Calculated properties

r²SCAN gives LaNb2O6 (space group C2/m) an electrons per atom (filled shells, La 5d) of 1.0, a band centre from the Fermi level (filled shells, La 5d) of -5.75 eV, an electrons per atom (filled shells, La 4f) of 0.2, a band centre from the Fermi level (filled shells, La 4f) of -4.57 eV, an electrons per atom (filled shells, Nb 4d) of 2.7 and a band centre from the Fermi level (filled shells, Nb 4d) of -6.13 eV.

r2SCAN+U predicts that MgCoFe4O8 (space group R3m) has an electrons per atom (filled shells, Co 3d) of 7.2, a band centre from the valence band top (filled shells, Co 3d) of -2.79 eV, an electrons per atom (filled shells, Fe 3d) of 5.7, a band centre from the valence band top (filled shells, Fe 3d) of -6.42 eV, an electrons per atom (filled shells, O 2p) of 5.2 and a band centre from the valence band top (filled shells, O 2p) of -3.72 eV.